Calculated properties

Mg5Zr2Ta2 in #71 by DFT-HSE06 => near-Fermi-level density of states (DOS, window half-width ≈ 0.4 eV) 0.475 states/eV per atom, G_VRH 47.49 GPa, Young's modulus E in the Hill approximation 115.3 GPa, frequency of the highest optical mode at Γ in the computed cell 262.1 cm-1, ν (Hill average) 0.214, longitudinal sound speed in the polycrystalline material 4.769 km/s
AgCd2AlO4 in I-42m by DFT-PBEsol => near-Fermi-level density of states (DOS, window half-width ≈ 0.4 eV) 0.232 states/eV per atom
Ti2FePtN in #65 by DFT-r2SCAN (remark: doubtful: the average over energy may be far from the value at the Fermi level itself, and can even change the other way) => near-Fermi-level density of states (DOS, window half-width ≈ 0.4 eV) 0.630 states/eV per atom
Ta3Nb2N5 in #187, neutral V_N defect (next to 6 Nb), supercell of 40 atoms by HISS => near-Fermi-level density of states (DOS, window half-width ≈ 0.4 eV) 0.133 states/eV per atom
Ti4Nb4Rh in #139, Ta_Nb defect, 1 of 12 replaced by r2SCAN+SOC => near-Fermi-level density of states (DOS, window half-width ≈ 0.4 eV) 1.284 states/eV per atom
Cs4IrS2O2 in #2 by DFT (LDA) => near-Fermi-level density of states (DOS, window half-width ≈ 0.4 eV) 0.555 states/eV per atom, near-E_F spin polarization 33.09 %
Sr2YRh4Sb3 in #115 by MS0 => near-Fermi-level density of states (DOS, window half-width ≈ 0.4 eV) 0.628 states/eV per atom
Nb9AlB17 in #12, two widely spaced dopants by OFR2 => near-Fermi-level density of states (DOS, window half-width ≈ 0.4 eV) 0.351 states/eV per atom